crystal, system, method, remark, result
O vacancy near the interface of HfO2/SiO2 on the (110) surface of Si, "2.2 Å into the amorphous SiO2 from interface 2, the first interface of SiO2 with HfO2, at a site bonded to 1 Hf + 1 Si", HSE, one site in one model, "spin-only total magnetic moment of the supercell, charge state +2 0.00 Bohr magnetons; shortest distance between neighbouring atoms across the vacancy, Si-Hf, charge state +2 4.49 Å"
IrCp(CO)2 adsorbed on Ir(111), -, RPBE//rev-vdW-DF2, the same calculation in rev-vdW-DF2 missed its lab check, "chemisorption or physisorption energy (negative if bound) -1.36 eV; ΔE_form (ref. Ir(s), CH4(g), H2O(g), H2(g)) 9.33 eV"